First-principles data

DFT (r2SCAN) run on La2Ir2Si2B (C2/m) finished: mean imaginary part of the interband dielectric function from 800 to 2500 nm = 23
DFT (r2SCAN) run on TaPd9In2 intermetallic (P4/mmm) finished: mean imaginary part of the interband dielectric function from 800 to 2500 nm = 35
DFT (r2SCAN) run on Ca6Pt5Ag intermetallic (Cmmm) finished: mean imaginary part of the interband dielectric function from 800 to 2500 nm = 40
r²SCAN+rVV10 run on CuGe2Te4 (P-42m) finished: mean imaginary part of the interband dielectric function from 800 to 2500 nm = 5.2
DFT (r2SCAN) run on HfTi3C2As2 (P3m1) finished: mean imaginary part of the interband dielectric function from 800 to 2500 nm = 19
DFT (r2SCAN) run on HfFePt2 intermetallic (P4/mmm) finished: mean imaginary part of the interband dielectric function from 800 to 2500 nm = 20
DFT (r2SCAN) run on TaPd5Zn intermetallic (P4/mmm) finished: mean imaginary part of the interband dielectric function from 800 to 2500 nm = 11
DFT (r2SCAN) run on LaTaIr2Al intermetallic (I-4m2) finished: mean imaginary part of the interband dielectric function from 800 to 2500 nm = 35